{"compound": "SiO2 on (110) silicon", "system": "added F atom (bonded to 1 Si at 1.59 Å; 2.0 Å into the amorphous SiO2 from the interface) at a Si dangling bond (backed by two O and one Si) with added F (charge 0; 1.7 Å into the amorphous SiO2 from the interface) in a stack", "method": "r2SCAN ΔSCF on HSE06 geometries", "remark": "atoms' shifts narrowly missed their lab check; one small model of the interface", "core-level F 1s binding energy (from the valence band maximum of Si, calibrated to one measured line) [eV]": 685.82}
{"compound": "rock salt AlN with C on 4.17% of the anion sites and O on 4.17% of the anion sites", "system": "stress-free, Al48C2N44O2 cell", "method": "r2SCAN+rVV10", "remark": "not checked against measurements", "lattice constant a [Å]": 4.044}
{"compound": "AlN (aluminum nitride)", "system": "boron–sulfur complex (B_Al–S_N), charge 0, spin 1/2, about Cs symmetry, nucleus: Al with 4 N at 1.87 to 1.93 Å, 3.09 Å from the atom with the most spin, mean of 2 alike", "method": "DD-PBE0 on HSE06 geometries", "remark": "this charge is never the stable one", "net spin on the atom (in its Voronoi cell) [electrons]": 0.013}
{"compound": "amorphous Ta2O5 surface with an OH density of 4.7 nm⁻²", "system": "reaction O-Ta(NtBu)(NEt2)2* + H2O → O-Ta(NtBu)(NEt2)(OH)* + HNEt2 (co-reactant's ligand exchange; following O-H* + Ta(NtBu)(NEt2)3 → O-Ta(NtBu)(NEt2)2* + HNEt2; the grafted Ta is bonded to one O of the surface), A = 1.27 nm² per surface cell", "method": "RPBE//r2SCAN+rVV10", "remark": "not checked against measurements; one patch of a glass that a learned potential made; the starting surface has a lower form", "adsorption energy before reaction (negative if bound) [eV]": -0.39, "reaction energy (from the separated reactants to the separated products) [eV]": -1.00, "reaction energy (from the separated reactants to the adsorbed products, before desorption) [eV]": -0.76, "desorption energy of the gaseous product [eV]": -0.24}
{"compound": "reaction RhCp(CO)* → Rh(Cp)* + CO* on Rh(100)", "method": "harmonic transition-state theory on r2SCAN+rVV10//rev-vdW-DF2", "remark": "the same calculation in rev-vdW-DF2 missed its lab check on barriers", "log10 of the backward rate constant in s⁻¹ (300 °C, per site at unit coverages)": 12.4}
{"compound": "a-SiO2 slab carrying 1.4 free OH per nm² of surface", "system": "etch step (*O)3Si(OH) + H2O(g) → (*O)2Si(OH)2 + *OH (H2O breaking the Si-O back bond), Si site with initial Si-O bond lengths of 1.62, 1.63, 1.65 and 1.66 Å, cleavage of the 1.66 Å bond, 1.45 nm² surface cell", "method": "r2SCAN+rVV10", "remark": "one patch of a glass that a learned potential made; one site of one small amorphous model; the surface is metastable, as it has a lower form", "zero-point correction to the activation barrier (from the adsorbed state) [eV]": 0.02, "zero-point correction to the transition-state energy (relative to the separated reactants) [eV]": 0.12, "zero-point correction to the adsorption energy before reaction [eV]": 0.09, "zero-point correction to the reaction energy (from the separated reactants to the product) [eV]": 0.13}
{"compound": "TiO2(101) (anatase, clean surface)", "system": "ordered monolayer of the carboxylic acid C7HF5O2 (R-COOH → RCOO* + H*, R = pentafluorophenyl, H* on a surface anion), coverage 3.45 molecules nm⁻², 2 per surface cell", "method": "rev-vdW-DF2", "remark": "this kind of calculation missed its lab check; such changes were mostly too negative", "change in work function on coating (the step in the vacuum level, with no band bending) [eV]": -0.01}
{"compound": "indium zinc oxide (amorphous, 2 In per 1 Zn)", "system": "O atom (bonded to 2 In and 2 Zn at 1.91 to 2.24 Å), non-defective cell, melt-quench realization 7", "method": "r2SCAN with semicore states", "remark": "such values missed their lab check; a learned potential made the glass", "quadrupole coupling C_Q of ¹⁷O [MHz]": 2.39}